DFT results

[DFT-r2SCAN] Si dangling bond (backed by three C) with N in place of the Si near the interface of nitrided SiO2 on the polar faces of 4H-SiC, d = 0.7 Å into 4H-SiC, interface 1, 4H-SiC (0001) (Si face)/nitrided SiO2 (remark: one site in one model; one charge is only metastable; the same calculation in HSE06 missed its lab check): ε(+2/+1) − E_VBM, 4H-SiC = -0.39 eV, ε(-1/-2) − E_VBM, 4H-SiC = 2.93 eV